Simulation summary

compound & space group & theory & total magnetic moment per atom [Bohr magnetons per atom] \\
\hline
orthorhombic Ca$_{2}$RuO$_{4}$ (dicalcium ruthenate) & Pbca, orthorhombic & r2SCAN & 0.00 \\
monoclinic Ni$_{2}$V$_{2}$O$_{7}$ (nickel(II) pyrovanadate) & C2/m, monoclinic & r2SCAN+U & 0.00 \\
tetragonal KMnCl$_{3}$ (potassium manganese trichloride) & P4/mbm, tetragonal & r2SCAN+U & 0.00 \\
VW2Se2S4 & P3m1 & r2SCAN+rVV10 & 0.11 \\